Simulation summary

the (11-20) K2PtC2 surface in P-3m1 (5.1 Å film) was studied in HSE06@PBE, where its calculated smallest direct gap equals 1.762 eV. Within LDA, a 2D form of LiPO2H2 in C2/m (1 layer) (remark: doubtful: it includes the strain energy of another functional's geometry) is found to have an energy of formation of -1.5 eV per atom. the (010) AgAl3 surface in R-3m (7.2 Å film) was studied in PBEsol, where its mean distance to the nearest neighbour equals 2.748 Å, its distance between the film's outermost nuclei equals 5.689 Å and its shortest distance between two atoms equals 2.727 Å. Within PBE0@PBE, a 2D form of Hf2ZrSe6 in P-31m (4 layers) is found to have a calculated band gap of 1.7 eV. Within LDA, the (0001) Li2AuP surface in P63/mmc (11.7 Å film) (remark: doubtful: it includes the strain energy of another functional's geometry) is found to have a surface energy of 0.5 J/m². A neutral titanium-on-tellurium antisite (Ti_Te) (next to 3 Hf) in HfTiTe4 in P-3m1 (24-atom cell, from the pure elements) was studied in MACE-MPA-0 (machine-learned potential) (remark: doubtful: it includes the strain energy of another functional's geometry), where its defect formation energy equals 2.8 eV. A (0001) film of TaGe2 (about 9 Å thick, with Al for the outermost Ge) was studied in PBE, where its density of states within about 0.2 eV of the Fermi level equals 0.629 states/eV per atom. Be10ZnCdO12 in P1 was studied in MACE-MPA-0 (machine-learned potential), where its bulk modulus equals 172 GPa. Within PBE, RuCoNi2PtAl5 in Amm2 is found to have a mean distance from Pt to its 14 nearest neighbours of 2.761 Å. A neutral Pb interstitial in SnPbSi4Ge6 in Pm (24-atom cell, from the pure elements) was studied in LDA (remark: doubtful: it includes the strain energy of another functional's geometry), where its defect formation energy equals 2.6 eV. the (010) GeSiO4 surface in P21/c (8.7 Å film) was studied in revPBE+D3(BJ), where its ionization potential equals 8.4 eV. the (001) AgAl5 surface in P2/m (20.8 Å film) was studied in PET-OMat-S (machine-learned potential), where its surface energy equals 0.7 J/m². Within PBE, YNbO4 in P2/c (remark: doubtful: it includes the strain energy of another functional's geometry) is found to have an energy of formation of -3.2 eV per atom. Within PBE, a selenium substitutional on arsenic (Se_As) in Ta2Nb2AsP3 in C2 (1 in 4) (remark: doubtful: it includes the strain energy of another functional's geometry) is found to have a substitution energy of 0.0 eV. Within PBEsol, a neutral B interstitial in Ta2Nb3N5 in P-6m2 (40-atom cell) is found to have a largest shift of a host atom of 0.084 Å. Within PET-OMat-S (machine-learned potential), Sc3AlIn2N6 in C2/m is found to have a transverse speed of sound in a polycrystal of 4.553 km/s and an elastic Debye temperature of 665.1 K. A 2D form of InGa7Se5S3 was studied in PBE, where its ionization potential equals 5.9 eV. Within PET-OMat-S (machine-learned potential), a cobalt substitutional on copper (Co_Cu) in AlCu in P4/mmm (under +1.5% of biaxial strain in the (001) plane, 1 in 16) is found to have a substitution energy of -1.1 eV. the (110) zincblende GaP surface in F-43m (5.8 Å film) was studied in WC, where its calculated band gap equals 0.4 eV. Experimentally, bulk GaP (F-43m) has a band gap of 2.26 eV (approximate). A neutral hafnium vacancy (V_Hf) in Ba3ZrHf2O9 in P4/mmm (30-atom cell, from the pure elements) was studied in PBEsol, where its defect formation energy equals 17.0 eV. Within PBEsol, Pd substituting for Au (site 2 of 3) in Au5CuSn6 in P-3m1 (20% Pd) is found to have a density of states within about 0.4 eV of the Fermi level of 0.365 states/eV per atom. Within WC, N substituting for O (4-fold site) in La2O3 in C2/m (under -2.4% of biaxial strain in the (10-10) plane, 1 in 24) (remark: doubtful: it includes the strain energy of another functional's geometry) is found to have a substitution energy of 5.4 eV. K2MoCl6 in Fm-3m was studied in PBEsol, where its net moment equals 0.2 μB per atom. Within PBE, a neutral aluminum vacancy (V_Al) (next to 2 As and 2 P) in Al3PAs2 in Imm2 (30-atom cell) is found to have a net spin moment of the cell of 0.970 μB and a largest spin moment on one atom of 0.214 μB. ScPb2NbO6 in Amm2 was studied in BLYP (remark: doubtful: it includes the strain energy of another functional's geometry), where its energy of formation equals -2.4 eV per atom. Within PBE+D3(BJ), a 2D form of 2H-SnS2 in P-3m1 (2 layers) is found to have a calculated band gap of 1.5 eV. Experiment gives SnS2 (P-3m1) a band gap of 2.27 eV (monolayer). A sheet of WVSe3S was studied in PBEsol, where its mean distance to the nearest neighbour equals 2.414 Å, its height between the outermost atoms equals 3.310 Å, its lattice constant a equals 3.243 Å, its lattice constant b equals 5.626 Å, its mean distance from S to its 3 nearest neighbours equals 2.336 Å and its mean distance from Se to its 3 nearest neighbours equals 2.503 Å. The (001) face of karrooite (MgTi2O5) in Cmcm (10.1 Å film) was studied in vdW-DF2, where its ionization potential equals 6.2 eV. A neutral Nb vacancy (6-fold site) in Nb3Ga2 in P4/mbm (30-atom cell, Ga-rich) was studied in MACE-MPA-0 (machine-learned potential), where its defect formation energy equals 1.8 eV. the (110) TaNb3 surface in Fm-3m (7.0 Å film) was studied in WC (remark: doubtful: it includes the strain energy of another functional's geometry), where its surface energy equals 2.5 J/m². The (100) face of anhydrite (CaSO4) in Cmcm (3.5 Å film) was studied in HSE06@PBE, where its electron affinity equals 1.6 eV. Al5InN2P4 in Pm was studied in r2SCAN, where its energy of formation equals -0.7 eV per atom.